r²SCAN + spin-orbit coupling + Boltzmann transport with a constant mean free path run on orthorhombic TaSn2 (space group Fddd), r2SCAN-relaxed structure, a < b < c (remark: not checked against measurements) finished: transverse Lorentz-force magnetoresistance Δρ/ρ (mean over three axes, B × MFP = 100 T nm) = 3.4 %, transverse Lorentz-force magnetoresistance Δρ/ρ (mean over three axes, B × MFP = 1000 T nm) = 85 %, longitudinal Lorentz-force magnetoresistance Δρ/ρ0 (three-axis mean, B × mean free path = 100 T nm) = 1.6 %, longitudinal Lorentz-force magnetoresistance Δρ/ρ0 (three-axis mean, B × mean free path = 1000 T nm) = 26 %
LAK + Boltzmann transport with a constant mean free path run on hexagonal Zr5AgPb3 (space group P63/mcm), r2SCAN-optimized geometry (remark: not checked against measurements) finished: transverse Lorentz-force magnetoresistance Δρ/ρ (mean over three axes, B × MFP = 100 T nm) = 4.5 %, transverse Lorentz-force magnetoresistance Δρ/ρ (mean over three axes, B × MFP = 1000 T nm) = 88 %, longitudinal Lorentz-force magnetoresistance Δρ/ρ0 (three-axis mean, B × mean free path = 100 T nm) = 2.4 %, longitudinal Lorentz-force magnetoresistance Δρ/ρ0 (three-axis mean, B × mean free path = 1000 T nm) = 33 %
PBEsol + Boltzmann transport with a constant mean free path run on cubic copper diselenide, r2SCAN-optimized geometry (remark: not checked against measurements) finished: transverse Lorentz-force magnetoresistance Δρ/ρ (mean over three axes, B × MFP = 100 T nm) = 0.84 %, transverse Lorentz-force magnetoresistance Δρ/ρ (mean over three axes, B × MFP = 1000 T nm) = 26 %, longitudinal Lorentz-force magnetoresistance Δρ/ρ0 (three-axis mean, B × mean free path = 100 T nm) = 0.43 %, longitudinal Lorentz-force magnetoresistance Δρ/ρ0 (three-axis mean, B × mean free path = 1000 T nm) = 6.5 %
r²SCAN + spin-orbit coupling + Boltzmann transport with a constant mean free path run on half-Heusler ZrNiBi, r2SCAN-optimized geometry (remark: not checked against measurements) finished: transverse Lorentz-force magnetoresistance Δρ/ρ (mean over three axes, B × MFP = 100 T nm) = 0.43 %, transverse Lorentz-force magnetoresistance Δρ/ρ (mean over three axes, B × MFP = 1000 T nm) = 12 %, longitudinal Lorentz-force magnetoresistance Δρ/ρ0 (three-axis mean, B × mean free path = 100 T nm) = 0.21 %, longitudinal Lorentz-force magnetoresistance Δρ/ρ0 (three-axis mean, B × mean free path = 1000 T nm) = 3.2 %
LAK + Boltzmann transport with a constant mean free path run on Cu3Au-type TiIr3, r2SCAN-optimized geometry (remark: not checked against measurements) finished: transverse Lorentz-force magnetoresistance Δρ/ρ (mean over three axes, B × MFP = 100 T nm) = 1.2 %, transverse Lorentz-force magnetoresistance Δρ/ρ (mean over three axes, B × MFP = 1000 T nm) = 33 %, longitudinal Lorentz-force magnetoresistance Δρ/ρ0 (three-axis mean, B × mean free path = 100 T nm) = 0.41 %, longitudinal Lorentz-force magnetoresistance Δρ/ρ0 (three-axis mean, B × mean free path = 1000 T nm) = 7.2 %
PBEsol + Boltzmann transport with a constant mean free path run on Nb5Pd4As4 (space group I4/m), r2SCAN structure (remark: not checked against measurements) finished: transverse Lorentz-force magnetoresistance Δρ/ρ (mean over three axes, B × MFP = 100 T nm) = 2.3 %, transverse Lorentz-force magnetoresistance Δρ/ρ (mean over three axes, B × MFP = 1000 T nm) = 66 %, longitudinal Lorentz-force magnetoresistance Δρ/ρ0 (three-axis mean, B × mean free path = 100 T nm) = 0.89 %, longitudinal Lorentz-force magnetoresistance Δρ/ρ0 (three-axis mean, B × mean free path = 1000 T nm) = 20 %
LAK + Boltzmann transport with a constant mean free path run on hexagonal ScNiSn (space group P-62m), r2SCAN-optimized geometry (remark: not checked against measurements) finished: transverse Lorentz-force magnetoresistance Δρ/ρ (mean over three axes, B × MFP = 100 T nm) = 1.5 %, transverse Lorentz-force magnetoresistance Δρ/ρ (mean over three axes, B × MFP = 1000 T nm) = 54 %, longitudinal Lorentz-force magnetoresistance Δρ/ρ0 (three-axis mean, B × mean free path = 100 T nm) = 0.65 %, longitudinal Lorentz-force magnetoresistance Δρ/ρ0 (three-axis mean, B × mean free path = 1000 T nm) = 23 %
HSE06 + Boltzmann transport with a constant mean free path run on La5Cu4P4O4Cl2 (space group I4/mmm), r2SCAN structure (remark: not checked against measurements) finished: transverse Lorentz-force magnetoresistance Δρ/ρ (mean over three axes, B × MFP = 100 T nm) = 4.8 %, transverse Lorentz-force magnetoresistance Δρ/ρ (mean over three axes, B × MFP = 1000 T nm) = 190 %, longitudinal Lorentz-force magnetoresistance Δρ/ρ0 (three-axis mean, B × mean free path = 100 T nm) = 0.094 %, longitudinal Lorentz-force magnetoresistance Δρ/ρ0 (three-axis mean, B × mean free path = 1000 T nm) = 0.50 %
LAK + Boltzmann transport with a constant mean free path run on Cu3Au-type ScIr3, r2SCAN-optimized geometry (remark: not checked against measurements) finished: transverse Lorentz-force magnetoresistance Δρ/ρ (mean over three axes, B × MFP = 100 T nm) = 1.3 %, transverse Lorentz-force magnetoresistance Δρ/ρ (mean over three axes, B × MFP = 1000 T nm) = 34 %, longitudinal Lorentz-force magnetoresistance Δρ/ρ0 (three-axis mean, B × mean free path = 100 T nm) = 0.71 %, longitudinal Lorentz-force magnetoresistance Δρ/ρ0 (three-axis mean, B × mean free path = 1000 T nm) = 11 %
LAK + Boltzmann transport with a constant mean free path run on orthorhombic Al3Ni (space group Pnma), r2SCAN-relaxed structure, c < a < b (remark: not checked against measurements) finished: transverse Lorentz-force magnetoresistance Δρ/ρ (mean over three axes, B × MFP = 100 T nm) = 2.5 %, transverse Lorentz-force magnetoresistance Δρ/ρ (mean over three axes, B × MFP = 1000 T nm) = 56 %, longitudinal Lorentz-force magnetoresistance Δρ/ρ0 (three-axis mean, B × mean free path = 100 T nm) = 1.6 %, longitudinal Lorentz-force magnetoresistance Δρ/ρ0 (three-axis mean, B × mean free path = 1000 T nm) = 25 %
PBEsol + Boltzmann transport with a constant mean free path run on ilmenite-type silver bismuthate, r2SCAN-optimized geometry (remark: not checked against measurements) finished: transverse Lorentz-force magnetoresistance Δρ/ρ (mean over three axes, B × MFP = 100 T nm) = 1.0 %, transverse Lorentz-force magnetoresistance Δρ/ρ (mean over three axes, B × MFP = 1000 T nm) = 44 %, longitudinal Lorentz-force magnetoresistance Δρ/ρ0 (three-axis mean, B × mean free path = 100 T nm) = 0.44 %, longitudinal Lorentz-force magnetoresistance Δρ/ρ0 (three-axis mean, B × mean free path = 1000 T nm) = 12 %
r²SCAN + spin-orbit coupling + Boltzmann transport with a constant mean free path run on tetragonal tungsten silicide, r2SCAN-optimized geometry (remark: not checked against measurements) finished: transverse Lorentz-force magnetoresistance Δρ/ρ (mean over three axes, B × MFP = 100 T nm) = 0.42 %, transverse Lorentz-force magnetoresistance Δρ/ρ (mean over three axes, B × MFP = 1000 T nm) = 27 %, longitudinal Lorentz-force magnetoresistance Δρ/ρ0 (three-axis mean, B × mean free path = 100 T nm) = 0.014 %, longitudinal Lorentz-force magnetoresistance Δρ/ρ0 (three-axis mean, B × mean free path = 1000 T nm) = 0.57 %
r²SCAN + spin-orbit coupling + Boltzmann transport with a constant mean free path run on tetragonal ReGa3 (space group P42/mnm), r2SCAN-optimized geometry (remark: not checked against measurements) finished: transverse Lorentz-force magnetoresistance Δρ/ρ (mean over three axes, B × MFP = 100 T nm) = 2.0 %, transverse Lorentz-force magnetoresistance Δρ/ρ (mean over three axes, B × MFP = 1000 T nm) = 58 %, longitudinal Lorentz-force magnetoresistance Δρ/ρ0 (three-axis mean, B × mean free path = 100 T nm) = 0.57 %, longitudinal Lorentz-force magnetoresistance Δρ/ρ0 (three-axis mean, B × mean free path = 1000 T nm) = 14 %
LAK + Boltzmann transport with a constant mean free path run on Heusler YPd2In, r2SCAN-optimized geometry (remark: not checked against measurements; the lattice has imaginary phonons at 295 K in one or more functionals) finished: transverse Lorentz-force magnetoresistance Δρ/ρ (mean over three axes, B × MFP = 100 T nm) = 1.2 %, transverse Lorentz-force magnetoresistance Δρ/ρ (mean over three axes, B × MFP = 1000 T nm) = 33 %, longitudinal Lorentz-force magnetoresistance Δρ/ρ0 (three-axis mean, B × mean free path = 100 T nm) = 0.48 %, longitudinal Lorentz-force magnetoresistance Δρ/ρ0 (three-axis mean, B × mean free path = 1000 T nm) = 11 %
LAK + Boltzmann transport with a constant mean free path run on D019 MgCd3 (space group P63/mmc), r2SCAN structure (remark: not checked against measurements) finished: transverse Lorentz-force magnetoresistance Δρ/ρ (mean over three axes, B × MFP = 100 T nm) = 5.2 %, transverse Lorentz-force magnetoresistance Δρ/ρ (mean over three axes, B × MFP = 1000 T nm) = 100 %, longitudinal Lorentz-force magnetoresistance Δρ/ρ0 (three-axis mean, B × mean free path = 100 T nm) = 2.8 %, longitudinal Lorentz-force magnetoresistance Δρ/ρ0 (three-axis mean, B × mean free path = 1000 T nm) = 36 %
HSE06 + Boltzmann transport with a constant mean free path run on rhombohedral HfNi3 (space group R-3m), r2SCAN-optimized geometry (remark: not checked against measurements) finished: transverse Lorentz-force magnetoresistance Δρ/ρ (mean over three axes, B × MFP = 100 T nm) = 1.0 %, transverse Lorentz-force magnetoresistance Δρ/ρ (mean over three axes, B × MFP = 1000 T nm) = 39 %, longitudinal Lorentz-force magnetoresistance Δρ/ρ0 (three-axis mean, B × mean free path = 100 T nm) = 0.39 %, longitudinal Lorentz-force magnetoresistance Δρ/ρ0 (three-axis mean, B × mean free path = 1000 T nm) = 11 %
r²SCAN + Boltzmann transport with a constant mean free path run on tetragonal LaRhIn5 (space group P4/mmm), r2SCAN-optimized geometry (remark: not checked against measurements) finished: transverse Lorentz-force magnetoresistance Δρ/ρ (mean over three axes, B × MFP = 100 T nm) = 2.6 %, transverse Lorentz-force magnetoresistance Δρ/ρ (mean over three axes, B × MFP = 1000 T nm) = 45 %, longitudinal Lorentz-force magnetoresistance Δρ/ρ0 (three-axis mean, B × mean free path = 100 T nm) = 0.88 %, longitudinal Lorentz-force magnetoresistance Δρ/ρ0 (three-axis mean, B × mean free path = 1000 T nm) = 12 %
r²SCAN + spin-orbit coupling + Boltzmann transport with a constant mean free path run on ullmannite-type PdSbS, r2SCAN-optimized geometry (remark: not checked against measurements) finished: transverse Lorentz-force magnetoresistance Δρ/ρ (mean over three axes, B × MFP = 100 T nm) = 2.1 %, transverse Lorentz-force magnetoresistance Δρ/ρ (mean over three axes, B × MFP = 1000 T nm) = 81 %, longitudinal Lorentz-force magnetoresistance Δρ/ρ0 (three-axis mean, B × mean free path = 100 T nm) = 0.58 %, longitudinal Lorentz-force magnetoresistance Δρ/ρ0 (three-axis mean, B × mean free path = 1000 T nm) = 12 %
r²SCAN + Boltzmann transport with a constant mean free path run on MnP-type ZrTe (space group Pnma), r2SCAN structure, axes b < c < a (remark: not checked against measurements) finished: transverse Lorentz-force magnetoresistance Δρ/ρ (mean over three axes, B × MFP = 100 T nm) = 2.0 %, transverse Lorentz-force magnetoresistance Δρ/ρ (mean over three axes, B × MFP = 1000 T nm) = 84 %, longitudinal Lorentz-force magnetoresistance Δρ/ρ0 (three-axis mean, B × mean free path = 100 T nm) = 1.0 %, longitudinal Lorentz-force magnetoresistance Δρ/ρ0 (three-axis mean, B × mean free path = 1000 T nm) = 26 %
HSE06 + Boltzmann transport with a constant mean free path run on tetragonal Sc3Rh5B2 (space group P4/mbm), r2SCAN-optimized geometry (remark: not checked against measurements) finished: transverse Lorentz-force magnetoresistance Δρ/ρ (mean over three axes, B × MFP = 100 T nm) = 3.1 %, transverse Lorentz-force magnetoresistance Δρ/ρ (mean over three axes, B × MFP = 1000 T nm) = 62 %, longitudinal Lorentz-force magnetoresistance Δρ/ρ0 (three-axis mean, B × mean free path = 100 T nm) = 1.7 %, longitudinal Lorentz-force magnetoresistance Δρ/ρ0 (three-axis mean, B × mean free path = 1000 T nm) = 40 %
r²SCAN + Boltzmann transport with a constant mean free path run on tetragonal Ca4In2N (space group I41/amd), r2SCAN-optimized geometry (remark: not checked against measurements) finished: transverse Lorentz-force magnetoresistance Δρ/ρ (mean over three axes, B × MFP = 100 T nm) = 1.9 %, transverse Lorentz-force magnetoresistance Δρ/ρ (mean over three axes, B × MFP = 1000 T nm) = 45 %, longitudinal Lorentz-force magnetoresistance Δρ/ρ0 (three-axis mean, B × mean free path = 100 T nm) = 0.19 %, longitudinal Lorentz-force magnetoresistance Δρ/ρ0 (three-axis mean, B × mean free path = 1000 T nm) = 1.3 %
r²SCAN + spin-orbit coupling + Boltzmann transport with a constant mean free path run on orthorhombic La3Sn5 (space group Cmcm), r2SCAN cell and atomic positions, with c > a > b (remark: not checked against measurements) finished: transverse Lorentz-force magnetoresistance Δρ/ρ (mean over three axes, B × MFP = 100 T nm) = 4.3 %, transverse Lorentz-force magnetoresistance Δρ/ρ (mean over three axes, B × MFP = 1000 T nm) = 95 %, longitudinal Lorentz-force magnetoresistance Δρ/ρ0 (three-axis mean, B × mean free path = 100 T nm) = 2.2 %, longitudinal Lorentz-force magnetoresistance Δρ/ρ0 (three-axis mean, B × mean free path = 1000 T nm) = 34 %
HSE06 + Boltzmann transport with a constant mean free path run on D88 Zr5Si3, r2SCAN-optimized geometry (remark: not checked against measurements) finished: transverse Lorentz-force magnetoresistance Δρ/ρ (mean over three axes, B × MFP = 100 T nm) = 1.4 %, transverse Lorentz-force magnetoresistance Δρ/ρ (mean over three axes, B × MFP = 1000 T nm) = 31 %, longitudinal Lorentz-force magnetoresistance Δρ/ρ0 (three-axis mean, B × mean free path = 100 T nm) = 0.36 %, longitudinal Lorentz-force magnetoresistance Δρ/ρ0 (three-axis mean, B × mean free path = 1000 T nm) = 8.2 %
HSE06 + Boltzmann transport with a constant mean free path run on trigonal HfCu2P2 (space group P-3m1), r2SCAN-optimized geometry (remark: not checked against measurements) finished: transverse Lorentz-force magnetoresistance Δρ/ρ (mean over three axes, B × MFP = 100 T nm) = 2.9 %, transverse Lorentz-force magnetoresistance Δρ/ρ (mean over three axes, B × MFP = 1000 T nm) = 110 %, longitudinal Lorentz-force magnetoresistance Δρ/ρ0 (three-axis mean, B × mean free path = 100 T nm) = 1.1 %, longitudinal Lorentz-force magnetoresistance Δρ/ρ0 (three-axis mean, B × mean free path = 1000 T nm) = 29 %
r²SCAN + Boltzmann transport with a constant mean free path run on fcc gold, r2SCAN-optimized geometry (remark: not checked against measurements) finished: transverse Lorentz-force magnetoresistance Δρ/ρ (mean over three axes, B × MFP = 100 T nm) = 0.042 %, transverse Lorentz-force magnetoresistance Δρ/ρ (mean over three axes, B × MFP = 1000 T nm) = 2.5 %, longitudinal Lorentz-force magnetoresistance Δρ/ρ0 (three-axis mean, B × mean free path = 100 T nm) = 0.082 %, longitudinal Lorentz-force magnetoresistance Δρ/ρ0 (three-axis mean, B × mean free path = 1000 T nm) = 4.9 %
LAK + Boltzmann transport with a constant mean free path run on MnP-type rhodium monogermanide, r2SCAN cell and atomic positions, with c > a > b (remark: not checked against measurements) finished: transverse Lorentz-force magnetoresistance Δρ/ρ (mean over three axes, B × MFP = 100 T nm) = 1.2 %, transverse Lorentz-force magnetoresistance Δρ/ρ (mean over three axes, B × MFP = 1000 T nm) = 37 %, longitudinal Lorentz-force magnetoresistance Δρ/ρ0 (three-axis mean, B × mean free path = 100 T nm) = 0.84 %, longitudinal Lorentz-force magnetoresistance Δρ/ρ0 (three-axis mean, B × mean free path = 1000 T nm) = 29 %
LAK + Boltzmann transport with a constant mean free path run on SrPdAs (space group P63/mmc), r2SCAN structure (remark: not checked against measurements) finished: transverse Lorentz-force magnetoresistance Δρ/ρ (mean over three axes, B × MFP = 100 T nm) = 0.57 %, transverse Lorentz-force magnetoresistance Δρ/ρ (mean over three axes, B × MFP = 1000 T nm) = 30 %, longitudinal Lorentz-force magnetoresistance Δρ/ρ0 (three-axis mean, B × mean free path = 100 T nm) = 0.11 %, longitudinal Lorentz-force magnetoresistance Δρ/ρ0 (three-axis mean, B × mean free path = 1000 T nm) = 2.3 %
LAK + Boltzmann transport with a constant mean free path run on ThCr2Si2-type BaRu2As2, r2SCAN-optimized geometry (remark: not checked against measurements) finished: transverse Lorentz-force magnetoresistance Δρ/ρ (mean over three axes, B × MFP = 100 T nm) = 0.45 %, transverse Lorentz-force magnetoresistance Δρ/ρ (mean over three axes, B × MFP = 1000 T nm) = 26 %, longitudinal Lorentz-force magnetoresistance Δρ/ρ0 (three-axis mean, B × mean free path = 100 T nm) = 0.14 %, longitudinal Lorentz-force magnetoresistance Δρ/ρ0 (three-axis mean, B × mean free path = 1000 T nm) = 4.7 %
HSE06 + Boltzmann transport with a constant mean free path run on CuAl2-type dimolybdenum boride, r2SCAN-optimized geometry (remark: not checked against measurements; the lattice has imaginary phonons at 295 K in one or more functionals) finished: transverse Lorentz-force magnetoresistance Δρ/ρ (mean over three axes, B × MFP = 100 T nm) = 2.0 %, transverse Lorentz-force magnetoresistance Δρ/ρ (mean over three axes, B × MFP = 1000 T nm) = 48 %, longitudinal Lorentz-force magnetoresistance Δρ/ρ0 (three-axis mean, B × mean free path = 100 T nm) = 0.91 %, longitudinal Lorentz-force magnetoresistance Δρ/ρ0 (three-axis mean, B × mean free path = 1000 T nm) = 16 %
LAK + Boltzmann transport with a constant mean free path run on hexagonal Pt9Cu3B5 (space group P-62m), r2SCAN-optimized geometry (remark: not checked against measurements) finished: transverse Lorentz-force magnetoresistance Δρ/ρ (mean over three axes, B × MFP = 100 T nm) = 1.7 %, transverse Lorentz-force magnetoresistance Δρ/ρ (mean over three axes, B × MFP = 1000 T nm) = 61 %, longitudinal Lorentz-force magnetoresistance Δρ/ρ0 (three-axis mean, B × mean free path = 100 T nm) = 0.66 %, longitudinal Lorentz-force magnetoresistance Δρ/ρ0 (three-axis mean, B × mean free path = 1000 T nm) = 22 %
r²SCAN + spin-orbit coupling + Boltzmann transport with a constant mean free path run on MnP-type molybdenum monoarsenide, r2SCAN cell and atomic positions, with c > a > b (remark: not checked against measurements) finished: transverse Lorentz-force magnetoresistance Δρ/ρ (mean over three axes, B × MFP = 100 T nm) = 1.3 %, transverse Lorentz-force magnetoresistance Δρ/ρ (mean over three axes, B × MFP = 1000 T nm) = 29 %, longitudinal Lorentz-force magnetoresistance Δρ/ρ0 (three-axis mean, B × mean free path = 100 T nm) = 0.57 %, longitudinal Lorentz-force magnetoresistance Δρ/ρ0 (three-axis mean, B × mean free path = 1000 T nm) = 10 %
r²SCAN + Boltzmann transport with a constant mean free path run on hexagonal BaTiS3 (space group P63/mmc), r2SCAN structure (remark: not checked against measurements; its Fermi surface is small, so slight doping could change this greatly; it has a gap, or nearly one, in some functional, so may be no metal) finished: transverse Lorentz-force magnetoresistance Δρ/ρ (mean over three axes, B × MFP = 100 T nm) = 4.9 %, transverse Lorentz-force magnetoresistance Δρ/ρ (mean over three axes, B × MFP = 1000 T nm) = 170 %, longitudinal Lorentz-force magnetoresistance Δρ/ρ0 (three-axis mean, B × mean free path = 100 T nm) = 1.9 %, longitudinal Lorentz-force magnetoresistance Δρ/ρ0 (three-axis mean, B × mean free path = 1000 T nm) = 13 %